Computed values

A recoiling Hf atom in hafnium oxide (monoclinic (baddeleyite), β = 99° with a < b < c, 7-coordinated by O, N = 192, T = 0 K, recoil direction d = [-1 -0.09 0.02], 47° from the direction to a bonded neighbour, 0.8 Å miss distance from the O atom 3.5 Å ahead) was studied in r²SCAN molecular dynamics, where its maximum displacement of the primary knock-on atom after a recoil of 35.7 eV equals 3.43 Å, its maximum displacement of the primary knock-on atom after a recoil of 42.8 eV equals 3.69 Å, its maximum displacement of the primary knock-on atom after a recoil of 46.9 eV equals 3.81 Å and its maximum displacement of the primary knock-on atom after a recoil of 51.4 eV equals 4.86 Å.
Within r²SCAN molecular dynamics, a recoiling B atom in boron nitride [No. 216] (184-atom simulation box at 0 K, 4 bonded N neighbours, impulse along [0.34 0.92 -1] at 49° to the direction towards one of them, B atom 2.5 Å forward along the recoil axis and 0.6 Å off it) is found to have a maximum displacement of the primary knock-on atom after a recoil of 27.1 eV of 3.32 Å, a maximum displacement of the primary knock-on atom after a recoil of 29.7 eV of 3.43 Å, a maximum displacement of the primary knock-on atom after a recoil of 35.7 eV of 3.56 Å, a maximum displacement of the primary knock-on atom after a recoil of 42.8 eV of 3.66 Å, a maximum displacement of the primary knock-on atom after a recoil of 51.4 eV of 3.74 Å and a maximum displacement of the primary knock-on atom after a recoil of 61.6 eV of 3.82 Å.
A recoiling Si atom in Si2N2O (sinoite structure, axes c < b < a, bonded to 3 N and 1 O, 200-atom cell at 0 K, kicked along [-1 0.3 -0.33], 23° from pointing at a bonded neighbour, on a line that passes 0.6 Å from the O atom 1.5 Å ahead) was studied in r²SCAN molecular dynamics, where its maximum displacement of the primary knock-on atom after a recoil of 11.9 eV equals 0.76 Å, its maximum displacement of the primary knock-on atom after a recoil of 17.2 eV equals 1.01 Å, its maximum displacement of the primary knock-on atom after a recoil of 20.6 eV equals 1.21 Å, its maximum displacement of the primary knock-on atom after a recoil of 24.8 eV equals 1.57 Å, its maximum displacement of the primary knock-on atom after a recoil of 29.7 eV equals 2.10 Å and its maximum displacement of the primary knock-on atom after a recoil of 32.6 eV equals 3.15 Å.
Within r²SCAN molecular dynamics, a recoiling Al atom in AlF3 (α-AlF3 structure, bonded to 6 F, 176-atom cell at 0 K, kicked about 3° off [11-20], 38° from pointing at a bonded neighbour, on a line that passes 0.2 Å from the Al atom 4.8 Å ahead) is found to have a maximum displacement of the primary knock-on atom after a recoil of 11.9 eV of 1.58 Å, a maximum displacement of the primary knock-on atom after a recoil of 14.3 eV of 1.81 Å, a maximum displacement of the primary knock-on atom after a recoil of 17.2 eV of 1.97 Å, a maximum displacement of the primary knock-on atom after a recoil of 20.6 eV of 2.31 Å, a maximum displacement of the primary knock-on atom after a recoil of 24.8 eV of 2.46 Å and a maximum displacement of the primary knock-on atom after a recoil of 29.7 eV of 2.45 Å.